Computed values

According to DFT (PBE), InScAl$_2$N$_4$ in R3m has an effective mass of electrons of 0.57 m₀.

At the PET-OMat-S (machine-learned potential) level, NiPtV$_2$Si$_2$ in R3m shows a G$_{Hill}$ of 56.58 GPa, a Young's modulus (Voigt–Reuss–Hill average) of 151.6 GPa, a C11 of 237.9 GPa, a C12 of 121.1 GPa, a C13 of 110.2 GPa and a C33 of 263.1 GPa.

According to DFT (PBEsol), Ni$_3$PtSi$_4$ in Pm (biaxial ε$_∥$ = +1.5%, (001) plane) has a largest Ni–ligand distance in the first coordination shell of 2.770 angstrom and a perpendicular strain ε$_⊥$ along the (001) normal of -1.476 %.

At the DFT (PBE) level, manganese(III) phosphate in Cmcm (biaxial ε$_∥$ = -2%, (001) plane) shows a DOS near E$_F$ (about ±0.4 eV) of 0.131 states/eV per atom, a spin polarization near the Fermi level of 99.85 %, a maximum local spin moment of 3.665 Bohr magnetons, a strain energy of 7.134 meV per atom and a mean in-plane stress (negative in compression) of -4.784 GPa.

At the DFT (PBEsol) level, BaSb2 in P21/m (+3% biaxial strain in the (001) plane) shows a V/N of 34 Å³ per atom.

At the DFT (PBEsol) level, D022 titanium trialuminide shows a V/N of 16 Å³ per atom.

At the RPBE level, ZnMg$_3$O$_4$ in Pm-3m shows an E − E(R-3m) of -4.32 meV per atom.

At the PET-OMAD-S+D3(BJ) (machine-learned potential) level, RbCs$_5$Br$_6$ in P2/m (uniaxial strain ε = -0.8% along [100]) shows a strain energy of 0.205 meV per atom and a uniaxial stress σ (positive in tension) of -0.241 GPa.